DFT results

According to DFT (LDA), orthorhombic scandium tantalum niobium oxide Sc2TaNbO8 (space group Pnc2) has a theoretical min. direct gap of 2.977 eV.
At the PBE0@PBE level, tetragonal scheelite NaO4I shows a theoretical min. direct gap of 4.702 eV.
At the DFT-PBE level, monoclinic barium gallium arsenide BaGa2As2 (space group P2_1/c) (-1.2% biaxial strain in the (001) plane) shows a theoretical min. direct gap of 1.242 eV.
According to DFT-PBE, rhombohedral lithium tantalum niobium oxide Li2TaNbO6 (space group R3) has a theoretical min. direct gap of 3.564 eV.